Simulation summary

Formula; Case; Functional; Remark; Result
Ge(100)-(2×1) fully covered by OH–Ge–Ge–H dimers, all oriented the same way within the row; etch step (*Ge)2(*GeH)Ge(OH) + H2O(g) → (*Ge)(*GeH)Ge(OH)2 + *GeH (H2O breaking the Ge-Ge back bond), Ge centre, initial d(Ge–O) = 1.80 Å, d(Ge–Ge) = 2.44, 2.45, 2.52 Å, breaking the bond initially 2.45 Å long, 1.28 nm² cell; HSE06-D3(BJ)//r2SCAN+rVV10 with a ωB97M-V cluster correction; not checked against measurements; "adsorption energy before reaction (negative if bound) -0.65 eV; reaction energy (from the separated reactants to the product) 0.28 eV"
amorphous SiO2 with 1.4 free OH per nm²; "etch step (*O)SiF3 + H2O(g) → *OH + SiF3(OH)(g) (H2O breaking the last Si-O back bond; once the site has reacted with 2 HF), at the Si that starts bonded to F at 1.56, F at 1.57, F at 1.58 and O at 1.59 Å, whose 1.59 Å bond breaks, 1.45 nm² cell"; HSE06-D3(BJ)//r2SCAN+rVV10 with a ωB97M-V cluster correction; "not checked against measurements; one patch of a glass that a learned potential made; one site of one small amorphous model; the surface is metastable, as it has a lower form"; "adsorption energy before reaction (negative if bound) -0.56 eV; reaction energy (from the separated reactants to the separated products) 0.46 eV; reaction energy (from the separated reactants to the adsorbed products, before desorption) -0.37 eV; desorption energy of the gaseous product 0.82 eV"